| Formula | Symmetry | Functional | Result |
|---|---|---|---|
| Rb2ZnCo3F12 | P-1 | r2SCAN+U shifted to the HSE06 gap | long-wavelength index of refraction 1.60; optical permittivity ε_opt 2.55; n(589 nm) 1.61; zero-frequency electronic birefringence Δn(0) 0.090; birefringence at 589 nm 0.221; direct absorption edge (α = 1 μm⁻¹) 1.59 eV |
| C₁₅H₁₁Br₂MnN₃ | C2/c | r2SCAN+rVV10 shifted to the HSE06 gap | long-wavelength index of refraction 1.85; optical permittivity ε_opt 3.44; n(589 nm) 1.91; zero-frequency electronic birefringence Δn(0) 0.385; birefringence at 589 nm 0.440; Abbe's number 19 |
| Rb2BaZn2Se4 | C2/m | r2SCAN+rVV10 shifted to the HSE06 gap | long-wavelength index of refraction 2.17; optical permittivity ε_opt 4.69; n(589 nm) 2.29; zero-frequency electronic birefringence Δn(0) 0.048; birefringence at 589 nm 0.049; direct absorption edge (α = 1 μm⁻¹) 2.77 eV |
| CaF₅Mn | P2₁/c | r2SCAN+U shifted to the HSE06 gap | long-wavelength index of refraction 1.48; optical permittivity ε_opt 2.18; n(589 nm) 1.49; zero-frequency electronic birefringence Δn(0) 0.072; birefringence at 589 nm 0.077; Abbe's number 56 |
| F₆HfIn | Fm-3m | r2SCAN shifted to the HSE06 gap | long-wavelength index of refraction 1.76; optical permittivity ε_opt 3.11; n(589 nm) 0.61; direct absorption edge (α = 1 μm⁻¹) 1.66 eV; calculated offset of the absorption onset above the band gap 0.09 eV; direct absorption edge (α = 10 μm⁻¹) 1.66 eV |
| Br₁₁Na | P-1 | r2SCAN+rVV10 shifted to the HSE06 gap | long-wavelength index of refraction 2.36; optical permittivity ε_opt 5.58; n(589 nm) 2.63; zero-frequency electronic birefringence Δn(0) 0.445; birefringence at 589 nm 0.538; Abbe's number 5.6 |
| LiTl2CoF6 | Immm | r2SCAN+U shifted to the HSE06 gap | long-wavelength index of refraction 1.87; optical permittivity ε_opt 3.50; n(589 nm) 2.10; direct absorption edge (α = 1 μm⁻¹) 2.15 eV; calculated offset of the absorption onset above the band gap 0.18 eV; direct absorption edge (α = 10 μm⁻¹) 2.41 eV |
| VO(HPO4)·4H2O | P-1 | r2SCAN+U+rVV10 shifted to the HSE06 gap | long-wavelength index of refraction 1.62; optical permittivity ε_opt 2.62; n(589 nm) 1.63; zero-frequency electronic birefringence Δn(0) 0.147; birefringence at 589 nm 0.156; Abbe's number 56 |
| Ag₂AlF₆Li | Fm-3m | r2SCAN shifted to the HSE06 gap | long-wavelength index of refraction 1.58; optical permittivity ε_opt 2.49; n(589 nm) 1.59; Abbe's number 69; direct absorption edge (α = 1 μm⁻¹) 5.26 eV; calculated offset of the absorption onset above the band gap 0.91 eV |
| K3Na(SeO3)2 | P-3m1 | r2SCAN shifted to the HSE06 gap | long-wavelength index of refraction 1.65; optical permittivity ε_opt 2.74; n(589 nm) 1.68; zero-frequency electronic birefringence Δn(0) 0.105; birefringence at 589 nm 0.113; Abbe's number 40 |
| CaHg₂O₆Te | R-3 | r2SCAN shifted to the HSE06 gap | long-wavelength index of refraction 2.10; optical permittivity ε_opt 4.41; n(589 nm) 2.18; zero-frequency electronic birefringence Δn(0) 0.132; birefringence at 589 nm 0.157; direct absorption edge (α = 1 μm⁻¹) 3.14 eV |
| CsF₆NiSc | Imma | r2SCAN+U shifted to the HSE06 gap | long-wavelength index of refraction 1.49; optical permittivity ε_opt 2.23; n(589 nm) 1.50; zero-frequency electronic birefringence Δn(0) 0.024; birefringence at 589 nm 0.026; Abbe's number 74 |
| CoGeTe3 | R-3 | r2SCAN+rVV10 shifted to the HSE06 gap | long-wavelength index of refraction 3.99; optical permittivity ε_opt 15.9; n(589 nm) 4.66; zero-frequency electronic birefringence Δn(0) 0.808; birefringence at 589 nm 1.333; direct absorption edge (α = 1 μm⁻¹) 1.27 eV |
| Cl₁₂Cu₅Pd | P-1 | r2SCAN+rVV10 shifted to the HSE06 gap | long-wavelength index of refraction 2.04; optical permittivity ε_opt 4.15; n(589 nm) 2.18; zero-frequency electronic birefringence Δn(0) 0.419; birefringence at 589 nm 0.534; direct absorption edge (α = 1 μm⁻¹) 2.43 eV |
| alpha-Li₄O₈P₂Zn | - | r2SCAN shifted to the HSE06 gap | long-wavelength index of refraction 1.57; optical permittivity ε_opt 2.46; n(589 nm) 1.58; zero-frequency electronic birefringence Δn(0) 0.005; birefringence at 589 nm 0.005; Abbe's number 80 |
| CsSrPuBr6 | P-31c | r2SCAN+rVV10 shifted to the HSE06 gap | long-wavelength index of refraction 1.63; optical permittivity ε_opt 2.65; n(589 nm) 1.65; zero-frequency electronic birefringence Δn(0) 0.011; birefringence at 589 nm 0.012; Abbe's number 46 |
| BrCsF₆ | R-3 | r2SCAN shifted to the HSE06 gap | long-wavelength index of refraction 1.70; optical permittivity ε_opt 2.88; n(589 nm) 1.74; zero-frequency electronic birefringence Δn(0) 0.006; birefringence at 589 nm 0.004; Abbe's number 24 |
| CsF₆K₂W | P2₁/c | r2SCAN+U shifted to the HSE06 gap | long-wavelength index of refraction 1.51; optical permittivity ε_opt 2.27; n(589 nm) 1.52; zero-frequency electronic birefringence Δn(0) 0.005; birefringence at 589 nm 0.005; direct absorption edge (α = 1 μm⁻¹) 5.28 eV |
| AgF₆V | P4₂/mcm | r2SCAN shifted to the HSE06 gap | long-wavelength index of refraction 1.98; optical permittivity ε_opt 3.91; n(589 nm) 2.21; zero-frequency electronic birefringence Δn(0) 0.024; birefringence at 589 nm 0.055; direct absorption edge (α = 1 μm⁻¹) 2.57 eV |
| CrInSe₄Zn | Imma | r2SCAN shifted to the HSE06 gap | long-wavelength index of refraction 2.92; optical permittivity ε_opt 8.54; n(589 nm) 3.55; zero-frequency electronic birefringence Δn(0) 0.050; birefringence at 589 nm 0.043; direct absorption edge (α = 1 μm⁻¹) 1.89 eV |
| Ag₂BiNa₄P | Amm2 | r2SCAN shifted to the HSE06 gap | long-wavelength index of refraction 3.23; optical permittivity ε_opt 10.4; n(589 nm) 3.89; zero-frequency electronic birefringence Δn(0) 0.743; birefringence at 589 nm 1.700; direct absorption edge (α = 1 μm⁻¹) 1.46 eV |
| Mo₄O₁₁ | P1 | r2SCAN+U shifted to the HSE06 gap | long-wavelength index of refraction 2.94; optical permittivity ε_opt 8.66; n(589 nm) 1.74; zero-frequency electronic birefringence Δn(0) 0.488; birefringence at 589 nm 0.415; direct absorption edge (α = 1 μm⁻¹) 0.78 eV |
| K₂Pd₃S₆U | Fmmm | r2SCAN shifted to the HSE06 gap | long-wavelength index of refraction 2.55; optical permittivity ε_opt 6.52; n(589 nm) 2.47; zero-frequency electronic birefringence Δn(0) 0.287; birefringence at 589 nm 0.079; direct absorption edge (α = 1 μm⁻¹) 1.76 eV |
| Br₈Fe₂SrTl | P1 | r2SCAN+U+rVV10 shifted to the HSE06 gap | long-wavelength index of refraction 1.92; optical permittivity ε_opt 3.69; n(589 nm) 2.06; zero-frequency electronic birefringence Δn(0) 0.047; birefringence at 589 nm 0.118; direct absorption edge (α = 1 μm⁻¹) 2.24 eV |